Crystal, Symmetry, System, Functional, Remark, Result
(100)-oriented Sc2ZrAl5 surface, I4/mmm, d_slab = 8.2 Å, SevenNet-0 (machine-learned potential), -, E_surf 1.31 J m-2
YRh2Zn4, P42/mnm, "(100) surface, 11.0 Å film", r2SCAN, -, E_surf 1.64 J m-2
(001)-oriented KInGe2O6 surface, C2/c, d_slab = 10.9 Å, LDA, -, E_vac − E_VBM 6.17 eV
TiWMoAl, F-43m, -, EAM (force field), -, V/N 17.0 Å³/atom
Cd3SnTe4, I-42m, "neutral Cd vacancy (site 2 of 2), 32-atom cell, from the pure elements", MACE-MPA-0 (machine-learned potential), -, E_f 0.63 eV
RuPt, P4/nmm, "Ni substituting for Pt, 1 in 16", PBEsol, -, ΔE_sub 0.22 eV
PtPd3Al3Si, R3, "silver-for-platinum substitution, 1/4 substitution", PBEsol, -, ΔE_sub 2.16 eV
(100)-oriented Mg2Pd surface, I4/mcm, d_slab = 9.5 Å, HSE06, -, E_vac − E_F 3.32 eV
Y2PTe, P63/mmc, "scandium-for-yttrium substitution, 1/16 substitution", r2SCAN, -, average DOS within approximately ±0.4 eV of the Fermi level 0.377 states/eV per atom
ordered Hf0.5Zr0.5TiAs, Cmcm, -, SCAN, -, average DOS within approximately ±0.4 eV of the Fermi level 0.539 states/eV per atom
(010)-oriented Ag2GeTe3 surface, Cmc21, d_slab = 11.4 Å, PBEsol+D3(BJ), doubtful: it includes the strain energy of another functional's geometry, E_surf 0.47 J m-2
TaMnIr2, P4/mmm, "neutral vacant manganese site, 32-atom simulation cell", PBEsol, -, "avg. 1NN radial relaxation around the defect (+ outward, − inward) -0.017 Å; largest displacement magnitude among host-lattice atoms 0.083 Å"